Calculated properties

When the (010) surface of MgTeO4 in P2/c (ending in 2 O over Mg) is calculated with DFT-r2SCAN, the outward shift δz of outer O atoms with respect to mid-slab is 0.04 Å. We ran DFT-r2SCAN on the (111) surface of Heusler ScPd2In in Fm-3m (ending in half a plane of In over Pd) and found that its outward shift δz of outer In atoms with respect to mid-slab is -0.11 Å. When Zn2Ti3O8(210) surface in P4_332, cubic (O (out of TiO) termination above O, Zn, TiO3, Ti (out of TiO) and 3 O) is calculated with DFT-r2SCAN, the outward shift δz of outer O atoms with respect to mid-slab is 0.12 Å. We ran DFT-r2SCAN on CaRh2In2(110) surface in P4/mbm, tetragonal (half a plane of Ca termination above RhIn) and found that its outward shift δz of outer Ca atoms with respect to mid-slab is -0.14 Å. When Y2MgZn4(001) surface in C2/m, monoclinic (half a plane of Mg termination above Y) is calculated with DFT-r2SCAN, the outward shift δz of outer Mg atoms with respect to mid-slab is 0.01 Å. When BaSr2GaO4F(100) surface in I4/mcm, tetragonal (Sr termination above 2 O) is calculated with DFT-r2SCAN, the outward shift δz of outer Sr atoms with respect to mid-slab is -0.28 Å. We ran r2SCAN+rVV10 on Ba3AlAs3(100) surface in Cmce, orthorhombic (2 Ba termination above 2 As) and found that its outward shift δz of outer Ba atoms with respect to mid-slab is -0.04 Å. When Ta3Sb(211) surface in Pm-3n, cubic (Ta termination above TaSb) is calculated with DFT-r2SCAN, the outward shift δz of outer Ta atoms with respect to mid-slab is -0.27 Å. When Ti5CN4(011) surface in Immm, orthorhombic (half a plane of Ti termination above N, Ti, N, Ti and C) is calculated with DFT-r2SCAN, the outward shift δz of outer Ti atoms with respect to mid-slab is -0.10 Å. When the (331) surface of Be2C in Fm-3m (ending in Be over C) is calculated with DFT-r2SCAN, the outward shift δz of outer Be atoms with respect to mid-slab is -0.09 Å. When zinc disulfide(100) surface in Pa-3, cubic (S termination above Zn) is calculated with DFT-r2SCAN, the outward shift δz of outer S atoms with respect to mid-slab is 0.09 Å. When B33 HfNi(001) surface (HfNi termination above HfNi) is calculated with DFT-r2SCAN, the outward shift δz of outer Hf atoms with respect to mid-slab is -0.13 Å and the outward shift δz of outer Ni atoms with respect to mid-slab is -0.07 Å. We ran DFT-r2SCAN on the (010) surface of La(CN2)F in Cmcm (ending in F over La, 2 N and 2 C) and found that its outward shift δz of outer F atoms with respect to mid-slab is -0.28 Å. When LuNiGa4(010) surface in Cmcm, orthorhombic (half a plane of Ga termination above Ga) is calculated with DFT-r2SCAN, the outward shift δz of outer Ga atoms with respect to mid-slab is -0.16 Å. We ran r2SCAN+rVV10 on CuC5N2H5I(121) surface in P-1, triclinic (I termination above H and 2 H) and found that its outward shift δz of outer I atoms with respect to mid-slab is -0.05 Å. When Rb2PdH4(101) surface in P4_2/mnm, tetragonal (Rb termination above 2 H) is calculated with DFT-r2SCAN, the outward shift δz of outer Rb atoms with respect to mid-slab is -0.07 Å. We ran DFT-r2SCAN on Ge2TeSe(10-11) surface in R-3m, rhombohedral (half a plane of Se termination above Ge) and found that its outward shift δz of outer Se atoms with respect to mid-slab is -0.01 Å. When CuWO3F2(001) surface in P2_1/m, monoclinic (half a plane of Cu termination above 2 F) is calculated with DFT-r2SCAN, the outward shift δz of outer Cu atoms with respect to mid-slab is -1.41 Å. We ran DFT-r2SCAN on titanium monosulfide(0001) surface in P6_3/mmc, hexagonal (half a plane of S termination above Ti) and found that its outward shift δz of outer S atoms with respect to mid-slab is -0.11 Å. When BaCoP2O7(010) surface in P-1, triclinic (CoO2 termination above O) is calculated with r2SCAN+U, the outward shift δz of outer O atoms with respect to mid-slab is -0.09 Å and the outward shift δz of outer Co atoms with respect to mid-slab is -0.39 Å. We ran DFT-r2SCAN on RhSn2(101) surface in I4/mcm, tetragonal (Sn termination above Rh) and found that its outward shift δz of outer Sn atoms with respect to mid-slab is -0.05 Å. We ran DFT-r2SCAN on Sc5Al(010) surface in Cmmm, orthorhombic (Sc termination above Sc and ScAl) and found that its outward shift δz of outer Sc atoms with respect to mid-slab is -0.18 Å. When MgBe2N2(0001) surface in P-3m1, trigonal (Be termination above N) is calculated with DFT-r2SCAN, the outward shift δz of outer Be atoms with respect to mid-slab is -0.08 Å. We ran DFT-r2SCAN on the (110) surface of Heusler Ni2TiGa in Fm-3m (ending in Ni2TiGa over Ni2TiGa) and found that its outward shift δz of outer Ni atoms with respect to mid-slab is -0.13 Å, its outward shift δz of outer Ti atoms with respect to mid-slab is 0.04 Å and its outward shift δz of outer Ga atoms with respect to mid-slab is 0.03 Å. We ran r2SCAN+rVV10 on MgHg3Te4(100) surface in P-43m, cubic (half a plane of Hg termination above 2 Te) and found that its outward shift δz of outer Hg atoms with respect to mid-slab is -1.44 Å. When Sc5S6(131) surface in C2/m, monoclinic (Sc5S6 termination above Sc5S6) is calculated with DFT-r2SCAN, the outward shift δz of outer Sc atoms with respect to mid-slab is -0.18 Å. We ran r2SCAN+U on cobalt metagermanate(001) surface in C2/c, monoclinic (O termination above O, O and Ge) and found that its outward shift δz of outer O atoms with respect to mid-slab is -0.23 Å. We ran r2SCAN+U on Mg3Fe2O7(100) surface in Cmc2_1, orthorhombic (O termination above Mg) and found that its outward shift δz of outer O atoms with respect to mid-slab is -0.05 Å. When the (100) surface of CsCl-type CsI in Pm-3m (ending in half a plane of I over Cs) is calculated with r2SCAN+rVV10, the outward shift δz of outer I atoms with respect to mid-slab is -0.30 Å. When the (0001) surface of SrCd2As2 in P-3m1 (ending in Cd over As) is calculated with r2SCAN+rVV10, the outward shift δz of outer Cd atoms with respect to mid-slab is -0.21 Å. When InGeS3(2-1-15) surface in P-31m, trigonal (0.5 S (out of InGeS3) termination above Ge0.5S1.5 (out of InGeS3), InGe0.5S1.5 (out of InGeS3), InGeS2.5 (out of InGeS3) and InGeS3) is calculated with r2SCAN+rVV10, the outward shift δz of outer S atoms with respect to mid-slab is 0.95 Å. We ran r2SCAN+U on a (010)-oriented surface of BiMnO(AsO4) in P-1, triclinic (half a plane of O termination above half a plane of Bi, half a plane of Bi, half a plane of O and O) and found that its outward shift δz of outer O atoms with respect to mid-slab is -0.32 Å.